ScAu2Si2 (I4/mmm, tetragonal) / HISS / frequency of the lowest Γ-point optical mode (negative values denote imaginary frequencies): 33.51 cm-1
Ni3IrCo4 (C222, orthorhombic) / PBEsol+DMFT / largest local d moment surviving at long times in the paramagnet: 1.093 μ_B / max. instantaneous d moment: 1.716 μ_B / quasiparticle mass renormalization: 2.410
PS (C2/c, monoclinic) / HSE06+D3 / calculated VBM–CBM gap: 3.17 eV
Mg3HfZr2Ni6 (Immm) / r²SCAN+rVV10 / formation energy per atom: -0.30 eV atom⁻¹
SrAgBi (I41md, tetragonal), at 1 GPa / rVV10 / density of states within about 0.2 eV of the Fermi energy: 0.335 states/eV per atom
Cd2SeTe (R-3m) / GGA-PBEsol / atomic volume: 24.6 Å³ per atom
Hf2ZrTiN4 (P3m1) / PET-OMAD-S (machine-learned potential) / atomic volume: 10.9 Å³ per atom
CaMoN2 (P63/mmc, hexagonal) / PET-MAD-S 1.6+D3(BJ) (machine-learned potential) / formation energy per atom: -1.18 eV atom⁻¹
CaRhNiGa2 (I-4m2, tetragonal) / GGA-PBEsol / room-temperature resistivity: 16.6 μΩ-cm
AgLi2AsS4 (I-42m, tetragonal) / GGA-PBEsol / atomic volume: 20.3 Å³ per atom
Bi2S2Te (C2/m, monoclinic), -1.5% uniaxial strain along [100] / rev-vdW-DF2 / atomic volume: 29.2 Å³ per atom
YInSSe (R3m, rhombohedral) / SevenNet-0 (machine-learned potential) / incompressibility: 36 GPa
SiGeN2O (P21) / r²SCAN / formation energy per atom: -1.24 eV atom⁻¹
V8NiPd2Pt (C2/m, monoclinic) / PET-OMat-S (machine-learned potential) / incompressibility: 196 GPa
MoAu5 (Cmmm) / r²SCAN (remark: not the ground state) / formation energy per atom: 0.23 eV atom⁻¹
CaLaPd2As2 (P-3m1, trigonal) / GGA-PBEsol / density of states within about 0.2 eV of the Fermi energy: 0.313 states/eV per atom
Ti3Mo3Sb2 (R32, rhombohedral) / PET-OMat-S (machine-learned potential) / stiffness matrix element C44: 84.71 GPa / Poisson's ratio from the Hill-averaged bulk and shear moduli: 0.290 / longitudinal acoustic velocity (polycrystalline average): 5.748 km/s / polycrystalline shear wave velocity: 3.127 km/s / elastic-constant Debye temperature TD: 404.5 K
cubic BAs (F-43m, cubic), +2% biaxial strain in the (110) plane / GFN1-xTB (tight binding) / frequency of the lowest Γ-point optical mode (negative values denote imaginary frequencies): 659.5 cm-1
YVO4 (I41/amd, tetragonal), at 3 GPa / r²SCAN / relative change in volume ΔV/V0: -2.027 %
BiRhI6 (C2, monoclinic) / SevenNet-l3i5+D3(BJ) (machine-learned potential) / atomic volume: 37.2 Å³ per atom
BaLaBS4 (C2/m, monoclinic) / SevenNet-0 (machine-learned potential) / polycrystalline shear modulus in the Voigt-Reuss-Hill approximation: 16.50 GPa / Young's modulus (Voigt–Reuss–Hill average): 43.22 GPa / Poisson's ratio from the Hill-averaged bulk and shear moduli: 0.310 / longitudinal acoustic velocity (polycrystalline average): 3.884 km/s / polycrystalline shear wave velocity: 2.038 km/s / elastic-constant Debye temperature TD: 232.7 K
NbTaS3Te (P3m1, trigonal) / HSE06+D3(BJ) / calculated VBM–CBM gap: 0.00 eV
ordered PdIn0.5Al0.5 (P4/mmm, tetragonal) / LDA / formation energy per atom: -0.74 eV atom⁻¹
In3GaAlAs5 (R3m, rhombohedral) / PET-OMAD-S (machine-learned potential) (remark: without LO-TO splitting) / highest phonon wavenumber at q = 0 (without LO–TO splitting): 349 cm-1
TiSiC2 (P-4m2) / r²SCAN / atomic volume: 11.8 Å³ per atom
In2PbCl6 (R3, rhombohedral) / r²SCAN (remark: doubtful: two programs disagree under PBEsol) / average electron effective mass: 1.28 m_0
SrLu2S2H4 (I4/mmm) / r²SCAN+D3(BJ)-ATM / direction-averaged hole mass mh (harmonic mean): 0.519 m_0
Rb2K2Sr3CaP4 (Fmm2, orthorhombic) / MACE-MPA-0+D3(BJ) (machine-learned potential) / frequency of the lowest Γ-point optical mode (negative values denote imaginary frequencies): 42.44 cm-1
BaMg2As2O8 (R-3, rhombohedral) / r²SCAN+D4 / average electron effective mass: 0.45 m_0
Ca2MgNSb (P4/mmm, tetragonal) / r²SCAN / frequency of the lowest Γ-point optical mode (negative values denote imaginary frequencies): 79.00 cm-1
NbAl (Cmcm, orthorhombic) / GGA-PBEsol / atomic volume: 16.6 Å³ per atom
ZrPd2Zn (I4/mmm) / MACE-MPA-0 (machine-learned potential) / incompressibility: 140 GPa